formula & system & theory & remark & mean static electronic polarizability [Å³] \\
\hline
gaseous WCl5(thf) & name: pentachloro(tetrahydrofuran)tungsten & ωB97M-V without VV10//ωB97X-D3(BJ) & not checked against measurements & 25.5 \\
gaseous LaPhCl2 & name: dichloro(phenyl)lanthanum & ωB97M-V without VV10//ωB97X-D3(BJ) & not checked against measurements & 21.7 \\
gaseous Y(OAc)3 & name: tris(acetato)yttrium & ωB97M-V without VV10//ωB97X-D3(BJ) & not checked against measurements & 17.6 \\
gaseous Sb(NEtMe)2(OH) & name: bis(ethylmethylamido)(hydroxo)antimony & ωB97M-V without VV10//ωB97X-D3(BJ) & not checked against measurements & 20.7 \\
gaseous MnCp(CO)2(OH2) & name: aquadicarbonyl(cyclopentadienyl)manganese & ωB97M-V without VV10//ωB97X-D3(BJ) & not checked against measurements & 17.1 \\